Calculated properties

ordered ZnTe₀.₇₅Se₀.₂₅ in P4̄3m / r2SCAN+rVV10 / magnetic moment per atom: 0.00 μB/atom
scandium silicide (Sc₃Si₂) in P4/mbm / DFT-r2SCAN (remark: the magnetic order is undecided) / magnetic moment per atom: 0.12 μB/atom
CdTi2O5 in Cmcm / DFT-r2SCAN / magnetic moment per atom: 0.00 μB/atom
intermetallic Cu₁₅CdGa₄ in P4/mmm / DFT-r2SCAN / magnetic moment per atom: 0.00 μB/atom
intermetallic SrIr₄Bi₁₂ in Im3̄ / r2SCAN+rVV10 / magnetic moment per atom: 0.00 μB/atom
zinc oxide (ZnO) / B3LYP / magnetic moment per atom: 0.00 μB/atom; vs experiment: ZnO (P63mc): saturation moment per atom 0.0045 μB (298 K, defect-induced magnetism, 480 nm thick film, maximum versus thickness; bulk is diamagnetic, SQUID magnetometry)
AuCsI₂Cl in I4/mmm / r2SCAN+rVV10 / magnetic moment per atom: 0.00 μB/atom
rubidium indium telluride (RbInTe) in Cmcm / HSE06+D3 / magnetic moment per atom: 0.00 μB/atom